{"compound": "Ag5NiSn2", "space_group": "R3m, #160", "method": "r²SCAN", "mean density of states in a window of roughly ±0.2 eV centred on EF [states/eV per atom]": 0.331}
{"compound": "Ag2ZnGeSe4", "space_group": "Pmn21, #31", "method": "HSE06", "calculated direct band gap [eV]": 1.011}
{"compound": "Zn3PbHg2S6", "space_group": "P1, #1", "system": "lattice parameters set to Zn3CdHg2S6 values", "method": "MACE-MPA-0 (machine-learned potential)", "isotropic shear modulus μ (Hill approximation) [GPa]": 11.16, "Hill-averaged Young's modulus [GPa]": 31.73, "Poisson's ratio (Hill)": 0.421, "aggregate compressional wave velocity VP [km/s]": 3.708, "polycrystalline shear wave velocity [km/s]": 1.370, "Debye temperature (elastic) [K]": 162.4}
{"compound": "Ta2MoGa2", "space_group": "P4/mbm", "method": "r²SCAN", "lattice parameter along the a axis [Å]": 6.727, "cell parameter along the c axis [Å]": 3.532, "theoretical density [g cm⁻³]": 12.41, "average nearest-neighbor distance [Å]": 2.535}
{"compound": "K2CdTiO4", "space_group": "I-4, #82", "system": "[001], [110] shear strain component = +2.25%", "method": "DD-RSH-CAM", "calculated Eg [eV]": 6.38}
{"compound": "Ti2Co3Al", "space_group": "P4/mmm, #123", "system": "biaxially strained by -2.25% in the (001) plane, cell otherwise fixed", "method": "PBEsol", "mean density of states in a window of roughly ±0.2 eV centred on EF [states/eV per atom]": 0.883, "spin polarisation in the vicinity of the Fermi level [%]": 13.07, "maximum atom-resolved spin moment [Bohr magnetons]": 0.739, "MCA energy (positive for easy-axis anisotropy) [meV/atom]": -0.004, "magnetocrystalline anisotropy energy per unit volume (positive values favor an easy axis) [MJ/m³]": -0.049, "orbital moment m_orb of the most strongly magnetic element [Bohr magnetons]": 0.014}
{"compound": "Ti3MoCo2Si2Ge", "space_group": "Imm2, #44", "method": "MACE-MPA-0 (machine-learned potential)", "average volume per atom [Å³/atom]": 13.9}
{"compound": "Mn5Co", "space_group": "Cmmm", "method": "MEAM (force field)", "remark": "without LO-TO splitting", "highest phonon wavenumber at q = 0 (without LO–TO splitting) [cm⁻¹]": 212}
{"compound": "RhAu", "space_group": "I41/amd, #141", "system": "lattice parameters set to RhNi values", "method": "r²SCAN", "average nearest-neighbor distance [Å]": 2.557, "Au-site bond length averaged over the 12 nearest neighbours [Å]": 2.584}
{"compound": "RuCuP", "space_group": "F-43m, #216", "method": "MS1", "formation energy [eV atom⁻¹]": -0.15}
{"compound": "Ti4NbCo5", "space_group": "P4/mmm", "system": "-1.6% biaxial strain in the (100) plane", "method": "r²SCAN", "remark": "doubtful", "mean density of states in a window of roughly ±0.2 eV centred on EF [states/eV per atom]": 0.642, "spin polarisation in the vicinity of the Fermi level [%]": 40.55, "maximum atom-resolved spin moment [Bohr magnetons]": 1.402}
{"compound": "MnIr3Al2", "space_group": "P4/mmm, #123", "method": "LDA", "remark": "not the ground state; doubtful: it includes the strain energy of another functional's geometry", "formation energy [eV atom⁻¹]": -0.56}
{"compound": "Mn3Fe7Pt2Pd2", "space_group": "P4mm, #99", "method": "SevenNet-l3i5 (machine-learned potential)", "remark": "not the ground state", "isotropic shear modulus μ (Hill approximation) [GPa]": 63.89, "Hill-averaged Young's modulus [GPa]": 175.0, "elastic stiffness c11 [GPa]": 289.4, "elastic stiffness c12 [GPa]": 162.6, "elastic stiffness c13 [GPa]": 197.3, "elastic stiffness c33 [GPa]": 333.4}
{"compound": "C3H3BrN2Se3", "space_group": "P21/m", "method": "HSE06+D3", "remark": "doubtful: two programs disagree under rVV10", "lattice parameter along the a axis [Å]": 7.000}
{"compound": "Mg4NiO5", "space_group": "C2/m, #12", "system": "120° spin spiral", "method": "HSE06", "calculated Eg [eV]": 5.35}
{"compound": "Ge3Se4", "space_group": "Pbam, #55", "method": "r²SCAN", "remark": "doubtful: it includes the strain energy of another functional's geometry", "formation energy [eV atom⁻¹]": -0.13}